Simulation summary

At the TM level, TiSn2S3Se3 (P3m1) (remark: doubtful: it includes the strain energy of another functional's geometry) shows a ΔH_f of -0.74 eV atom⁻¹.
At the DFT (PBEsol) level, ScPtBi (F-43m) shows a ΔH_f of -0.96 eV atom⁻¹.
At the DFT (PBEsol) level, SmOsGe3 (I4mm, #107) (lattice fixed to that of LaOsGe3) shows a density of electronic states g(E) within roughly 0.2 eV on either side of the Fermi level of 2.284 states/eV per atom, an electron spin polarization in an energy window around E_F of 82.15 % and a largest atomic spin magnetic moment of 5.543 μB.
According to PET-OMAD-S (machine-learned potential), CuScSn (P63mc) (remark: without LO-TO splitting) has a highest phonon wavenumber at q = 0 (without LO–TO splitting) of 245 cm-1.
According to MACE-MPA-0+D3(BJ) (machine-learned potential), Cu2GeO3 (Cc, #9) has a volume of 12.4 Å3/atom.
According to v2-sregTM, Mg2NBr (R3m) has a hole eff. mass (directional harmonic avg.) of 0.802 mₑ.
At the hybrid DFT (HSE06) level, Ca6InGaO2 (Fm-3m) (at 1 GPa) shows a volume of 22.2 Å3/atom.
According to DFT (PBEsol), TiCo7 (Fm-3m, #225) has a net spin moment of 1.04 μ_B/atom.
At the r²SCAN+D3(BJ) level, hexagonal GaN (remark: doubtful: it includes the strain energy of another functional's geometry) shows a ΔH_f of -0.66 eV atom⁻¹. Experimentally, it has a formation enthalpy of -160 kJ/mol, or -0.85 eV/atom.
According to hybrid DFT (HSE06), Zn2In3AlO8 (R-3m) has a calculated minimum direct band gap of 3.337 eV.
At the hybrid DFT (HSE06) level, CsCo2P2 (I4/mmm, #139) (uniaxial strain ε = -1.6% along [001]) (remark: without LO-TO splitting) shows a highest phonon wavenumber at q = 0 (without LO–TO splitting) of 417 cm-1.
According to PET-OMAD-S (machine-learned potential), defect chalcopyrite ZnIn2Se4 has a Tr(κ_L)/3 at room temperature of 3.865 W/m·K, a lattice thermal conductivity perpendicular to the c axis at room temperature of 3.720 W/m·K, a lattice thermal conductivity κ_L along c at room temperature of 4.155 W/m·K and an average lattice thermal conductivity of the isotopically pure crystal at room temperature of 3.921 W/m·K.